Formula & Space group & System & Method & Remark & Result \\
\hline
alpha-Al₂O₃ & R3̄c, rhombohedral & Cl-F pair (Cl(O)–F(O)), charge -1, spin 1/2, about C1 symmetry, nucleus: O with 3 Al at 1.76 to 1.85 Å, 2.6 Å from the atom with the most spin & PBEsol on HSE06 geometries & this charge is never the stable one & ¹⁷O hyperfine coupling (Axx + Ayy + Azz)/3 -56.7 MHz; ¹⁷O dipolar hyperfine coupling T (A∥ = a_iso + 2T) -6.45 MHz; nuclear quadrupole coupling constant of ¹⁷O 3.18 MHz; N↑ − N↓ in the atom's Voronoi cell 0.048 electrons \\
monoclinic HfO₂ & P2₁/c, monoclinic & La-N pair (La(Hf)–N(O)), charge -1, spin 1/2, on the O site with 4 Hf at a mean 2.20 Å, about C1 symmetry, nucleus: O with 2 Hf at 1.97 to 2.05 Å and 1 La at 2.23 Å, 4.45 Å from the atom with the most spin & DD-PBE0 on HSE06 geometries & this charge is never the stable one & ¹⁷O hyperfine coupling (Axx + Ayy + Azz)/3 -8.24 MHz; ¹⁷O dipolar hyperfine coupling T (A∥ = a_iso + 2T) -3.06 MHz; nuclear quadrupole coupling constant of ¹⁷O 1.51 MHz; N↑ − N↓ in the atom's Voronoi cell 0.017 electrons \\
alpha-quartz SiO₂ & P3₂21, trigonal & Si-site Cd, charge +2, spin 2, about C2 symmetry, nucleus: O with 1 Si at 1.68 Å and 1 Cd at 2.13 Å, with the most spin, mean of 4 alike & DD-PBE0 on HSE06 geometries & a lower, rearranged state exists; the ground state is unsure & ¹⁷O hyperfine coupling (Axx + Ayy + Azz)/3 -15.3 MHz; ¹⁷O dipolar hyperfine coupling T (A∥ = a_iso + 2T) -33.9 MHz; nuclear quadrupole coupling constant of ¹⁷O -14.8 MHz; N↑ − N↓ in the atom's Voronoi cell 0.921 electrons \\
Mg1 O1 & Fm3̄m, cubic & F-Sc pair (F(O)–Sc(Mg)), charge 0, spin 1, about Cs symmetry, nucleus: O with 6 Mg at 2.10 to 2.13 Å, 4.56 Å from the atom with the most spin, mean of 2 alike & DD-PBE0 on HSE06 geometries & the ground state is unsure & ¹⁷O hyperfine coupling (Axx + Ayy + Azz)/3 -12.0 MHz; ¹⁷O dipolar hyperfine coupling T (A∥ = a_iso + 2T) -0.67 MHz; nuclear quadrupole coupling constant of ¹⁷O 0.33 MHz; N↑ − N↓ in the atom's Voronoi cell 0.011 electrons \\
monoclinic ZrO2 & P21/c & C on O's site next to Nb on Zr's site, charge 0, spin 1/2, on the O site with 4 Zr at a mean 2.21 Å, about C1 symmetry, nucleus: O with 1 Nb at 2.03 Å and 2 Zr at 2.10 to 2.16 Å, 2.74 Å from the atom with the most spin & PBEsol on HSE06 geometries & this charge is never the stable one & ¹⁷O hyperfine coupling (Axx + Ayy + Azz)/3 -5.66 MHz; ¹⁷O dipolar hyperfine coupling T (A∥ = a_iso + 2T) -3.09 MHz; nuclear quadrupole coupling constant of ¹⁷O -1.36 MHz; N↑ − N↓ in the atom's Voronoi cell 0.019 electrons \\
rutile TiO2 & P42/mnm & Os on Ti's site, charge +3, spin 1/2, about D2h symmetry, nucleus: O with 3 Ti at 1.91 to 1.97 Å, 5.45 Å from the atom with the most spin, mean of 4 alike & hybrid DFT (HSE06) & - & ¹⁷O hyperfine coupling (Axx + Ayy + Azz)/3 -1.91 MHz; ¹⁷O dipolar hyperfine coupling T (A∥ = a_iso + 2T) -0.14 MHz; nuclear quadrupole coupling constant of ¹⁷O 1.67 MHz; η_EFG 0.76; N↑ − N↓ in the atom's Voronoi cell 0.001 electrons \\
ordered Hf₀.₅Zr₀.₅O₂ & Pc, monoclinic & Ti-Y pair (Ti(Hf)–Y(Zr)), polar orthorhombic phase, Hf and Zr in alternate (001) planes, charge 0, spin 1/2, about C1 symmetry, nucleus: O with 1 Ti at 1.93 Å, 1 Zr at 2.29 Å and 1 Hf at 2.46 Å, 2.23 Å from the atom with the most spin & hybrid DFT (HSE06) & a lower, rearranged state exists & ¹⁷O hyperfine coupling (Axx + Ayy + Azz)/3 -53.8 MHz; ¹⁷O dipolar hyperfine coupling T (A∥ = a_iso + 2T) -77.6 MHz; nuclear quadrupole coupling constant of ¹⁷O -7.34 MHz; η_EFG 0.39; N↑ − N↓ in the atom's Voronoi cell 0.492 electrons; local s-channel spin population (PAW-sphere projection) 0.010 electrons \\